DFT results

W3As4 (space group I4/mmm) by DFT (PBEsol) → lowest optical phonon at the zone centre (negative if imaginary) 50.11 cm⁻¹
NiWTe (nickel tungsten telluride) (space group P3m1) by r2SCAN+rVV10 → lowest optical phonon at the zone centre (negative if imaginary) 110.1 cm⁻¹
Mg2ScZrAu2Ag2 (space group P-4m2) by DFT (PBEsol) → lowest optical phonon at the zone centre (negative if imaginary) 37.77 cm⁻¹, resistivity from phonons at 300 K (in the basal plane) 29.41 μΩ cm, resistivity from phonons at 300 K (along c) 25.59 μΩ cm, electron-phonon coupling constant λ 0.512, electrons' mean free path at 300 K 4.812 nm
Pb3S2Se (space group Immm) by DFT (PBEsol) → lowest optical phonon at the zone centre (negative if imaginary) 35.58 cm⁻¹
D022 TaNi3 (space group I4/mmm), -3.6% biaxial strain in the (001) plane by HISS → lowest optical phonon at the zone centre (negative if imaginary) 156.8 cm⁻¹
ordered Ba0.75Ca0.25Se (space group P4/mmm), -3% uniaxial strain along [110] by r2SCAN meta-GGA → lowest optical phonon at the zone centre (negative if imaginary) 35.41 cm⁻¹, mean electronic relative permittivity 4.898, long-wavelength refractive index (mean over directions) 2.213
titanium orthosilicate (space group Pnc2) by HSE06 hybrid DFT → lowest optical phonon at the zone centre (negative if imaginary) 183.4 cm⁻¹
ordered Cd0.5Hg0.25Zn0.25Te (space group P3m1), +6.75% shear strain between [0001] and [11-20] by HSE06 hybrid DFT → lowest optical phonon at the zone centre (negative if imaginary) 21.95 cm⁻¹
ordered CdGe0.5Si0.5Bi2 (space group I-4) by DFT (PBEsol) (remark: metallic, and in good metals electrons carry most of the heat; the lattice part leaves out scattering by electrons, so may be too high) → lowest optical phonon at the zone centre (negative if imaginary) 10.14 cm⁻¹, mean lattice thermal conductivity at 300 K 0.762 W/(m K), lattice thermal conductivity across the c axis at 300 K 0.847 W/(m K), lattice thermal conductivity along the c axis at 300 K 0.593 W/(m K), mean lattice thermal conductivity at 300 K with a single isotope of each element 0.766 W/(m K)
NaFeS3 (sodium iron sulfide) (space group R-3), -1% biaxial strain in the (0001) plane by DFT (PBEsol) → lowest optical phonon at the zone centre (negative if imaginary) 47.62 cm⁻¹
MgLa2SnO6 (magnesium lanthanum tin oxide) (space group R-3) by DFT (PBEsol) → lowest optical phonon at the zone centre (negative if imaginary) -51.02 cm⁻¹
Ba2Cu2CoO2Se2 (space group I4/mmm) by r2SCAN meta-GGA (remark: doubtful: the run may have ended in a false, metastable or unconverged electronic or spin state) → lowest optical phonon at the zone centre (negative if imaginary) 33.58 cm⁻¹
La2ScGe2 (lanthanum scandium germanide) (space group Immm) by DFT (PBEsol) → lowest optical phonon at the zone centre (negative if imaginary) 90.70 cm⁻¹, electron-phonon coupling constant λ 0.309, electrons' mean free path at 300 K 4.262 nm
SrHfSb (strontium hafnium antimonide) (space group I4/mmm) by SG4 → lowest optical phonon at the zone centre (negative if imaginary) 80.56 cm⁻¹
Ga2AlAsSb2 (space group I-4m2), -3% uniaxial strain along [110] by DFT (PBEsol) → lowest optical phonon at the zone centre (negative if imaginary) 55.82 cm⁻¹
SrBeSbH (space group P3m1), +3% uniaxial strain along [0001], other dimensions held by SOGGA11 → lowest optical phonon at the zone centre (negative if imaginary) 104.7 cm⁻¹